First-principles data

| compound | space group | case | method | result |
|---|---|---|---|---|
| B19 TiPd | - | - | r²SCAN | resistivity times mean free path along worst axis 12.6 ×10⁻¹⁶ Ω m² |
| WO3N2H4 | P3221, #154 | - | r2SCAN+U+rVV10 | electrons per atom (filled shells, W 5d) 3.1; band centre from the valence band top (filled shells, W 5d) -3.77 eV; electrons per atom (filled shells, O 2p) 4.8; band centre from the valence band top (filled shells, O 2p) -2.35 eV; electrons per atom (filled shells, N 2p) 3.8; band centre from the valence band top (filled shells, N 2p) -5.09 eV |
| intermetallic Ti4Ta2Nb2W | P-1, #2 | - | r²SCAN | interband ε2 (3 eV) 16; interband ε2 (5 eV) 14 |
| RaLa2H8 | Immm | - | r2SCAN with spin–orbit coupling | valence spin splitting 0.00 meV; valence spin splitting coefficient α 0.00 eV Å; conduction spin splitting 0.00 meV; conduction spin splitting coefficient α 0.00 eV Å |
| intermetallic Ca2PtZn3 | P63/mmc, #194 | - | r²SCAN | electrons per atom (filled shells, Pt 5d) 9.4; band centre from the Fermi level (filled shells, Pt 5d) -3.28 eV; electrons per atom (filled shells, Zn 3d) 10; band centre from the Fermi level (filled shells, Zn 3d) -7.34 eV |
| LaRh2Bi2 | P21/m | - | r²SCAN | plasma frequency 3.46 eV; rms Fermi velocity 4.19 ×10⁵ m/s; resistivity times mean free path 18.3 ×10⁻¹⁶ Ω m²; lowest plasma frequency 2.57 eV; highest plasma frequency 3.90 eV; resistivity times mean free path along best axis 14.8 ×10⁻¹⁶ Ω m² |
| intermetallic Mg4Pd5Sn6 | R3m, #160 | - | r²SCAN | absorption of a small sphere in water (400 to 700 nm) 30 μm²/μm³; absorption of a small sphere in water (700 to 1350 nm) 3.4 μm²/μm³ |
| thallium actinium neptunium telluride (Tl3AcNp2Te6) | C2/m, #12 | 237Np Mössbauer parameters | r2SCAN+rVV10 | isomer shift against NpAl2 (Np) 24 mm/s |
| terbium ruthenium boride (Tb2RuB6) | Pbam, #55 | - | r²SCAN | unscreened plasma energy of free electrons 1.67 eV; least unscreened plasma energy over polarisations 1.27 eV; lowest plasmon 19.59 eV; sunlight absorbed by an opaque piece 54 %; daylight through a 10 nm film 23 %; width of hyperbolic range 0.00 eV |
| bismuth chromium fluoride (BiCrF6) | R-3, #148 | - | r2SCAN+U shifted to the HSE06 gap | onset of direct absorption at 1 per μm 5.28 eV; theoretical onset above band gap 0.40 eV; onset of direct absorption at 10 per μm 6.64 eV; direct absorption at 589 nm 0.00 per μm; efficiency of an ideal solar cell 0.5 μm thick by direct absorption 0.0 % |
| nickel manganese chromium oxide (NiMnCr2O6) | R3, #146 | - | r2SCAN+U shifted to the HSE06 gap | refractive index at long wavelengths 2.44; electronic permittivity 5.97; refractive index at 589 nm 2.62; birefringence at long wavelengths 0.010; birefringence at 589 nm 0.014; Abbe number 8.4 |
| intermetallic Y3Zr7Ir4 | C2/m, #12 | - | r²SCAN | permittivity at 633 nm (ε1) 1.5; permittivity at 633 nm (ε2) 19 |
| C9H10N4O | P-1, #2 | - | r2SCAN+rVV10 | electron density of states mass 5.8 m_e; effective density of conduction states at 300 K 3.5e+20 per cm³; distance to the next conduction band 0.00 eV; hole mass 6.4 m_e; hole density of states mass 7.8 m_e; effective density of valence states at 300 K 5.5e+20 per cm³ |
| YCoAl5 | P4/mmm | - | r²SCAN | elastic constant (C11) 215 GPa; elastic constant (C12) 40.4 GPa; elastic constant (C13) 42.6 GPa; elastic constant (C33) 218 GPa; elastic constant (C44) 74.0 GPa; elastic constant (C66) 73.6 GPa |
| Ca3Cu2In3 | C2/m | - | r²SCAN | field gradient Vzz (Cu) 6.37 ×10²¹ V/m²; field gradient's asymmetry (Cu) 0.56; quadrupole coupling size (Cu) 33.9 MHz; highest NQR line (Cu) 17.8 MHz |
| Y2ZnNiO6 | R-3 | - | r2SCAN+U | volume 11 Å³ per atom |